Calculated properties

r2SCAN gives orthorhombic YScZr2N4 in Imma a mean Bader charge (Y) of 1.83 e, a mean Bader charge (Sc) of 1.78 e, a mean Bader charge (Zr) of 2.10 e and a mean Bader charge (N) of -1.95 e.

r2SCAN gives cubic PtSbSe in P213 a unscreened plasma energy of free electrons of 3.33 eV, a lowest plasmon of 19.17 eV, a sunlight absorbed by an opaque piece of 50 %, a daylight through a 10 nm film of 28 % and a mean interband ε2 from 800 to 2500 nm of 32.

r²SCAN+U predicts that trigonal SrMgNiF6 in P-31c has a gap slope with pressure of 9.0 meV/GPa, a computed gap slope with log volume of -0.68 eV, a computed least direct gap slope with log volume of -0.68 eV, a log moment slope with log volume of -0.01 and a hydrostatic bulk modulus of 75.3 GPa.

r2SCAN predicts that BaAg8Zn4 in I4/mmm has a volume of 18.4 Å³ per atom.

r²SCAN shifted to the HSE06 gap predicts that orthorhombic LiY4AgO8 in Cmmm has an onset of direct absorption at 1 per μm of 3.34 eV, a computed onset above band gap of 0.69 eV, an onset of direct absorption at 10 per μm of 3.76 eV, a direct absorption at 589 nm of 0.00 per μm and an efficiency of an ideal solar cell 0.5 μm thick by direct absorption of 2.4 %.

r²SCAN+rVV10 predicts that monoclinic Ba3Ni2Sb4 in C2/m has a states at the Fermi level per eV per atom of its element (Ba 5d) of 0.31, a states at the Fermi level per eV per atom of its element (Ni 3d) of 0.71, a states at the Fermi level per eV per atom of its element (Sb 5s) of 0.019 and a states at the Fermi level per eV per atom of its element (Sb 5p) of 0.46.

r2SCAN gives monoclinic Ca2Ir2Ge in C2/c a wavelength (dip in reflectance) of 630 nm and a reflectance (dip in reflectance) of 40 %.

r²SCAN+U predicts that La2MnGaO6 in P21/c has a mean electron mass of 1.80 electron masses.

r2SCAN gives hexagonal Gd3PdAl3Ge2 in P-62m a states at the Fermi level per eV per atom of its element (Gd 5d) of 0.52, a states at the Fermi level per eV per atom of its element (Gd 4f) of 0.033, a states at the Fermi level per eV per atom of its element (Pd 4d) of 0.26, a states at the Fermi level per eV per atom of its element (Al 3p) of 0.23, a states at the Fermi level per eV per atom of its element (Ge 4s) of 0.030 and a states at the Fermi level per eV per atom of its element (Ge 4p) of 0.15.

r²SCAN+rVV10 predicts that triclinic C20H26N10O14 in P-1 has an electron density of states mass of 11 m_e, an effective density of conduction states at 300 K of 9.7e+20 per cm³, a distance to the next conduction band of 0.01 eV, a hole mass of 4.7 m_e, a hole density of states mass of 5.7 m_e and an effective density of valence states at 300 K of 3.4e+20 per cm³.

r²SCAN+rVV10 predicts that Cs5PtSb2 in R-3m has a plasma frequency of 0.85 eV, a rms Fermi velocity of 1.48 ×10⁵ m/s, a resistivity times mean free path of 110 ×10⁻¹⁶ Ω m², a lowest plasma frequency of 0.75 eV, a highest plasma frequency of 1.01 eV and a resistivity times mean free path along best axis of 79.7 ×10⁻¹⁶ Ω m².

r²SCAN+rVV10 predicts that Ba3Pd2Sb4 in C2/m has a mean interband ε2 from 800 to 2500 nm of 11.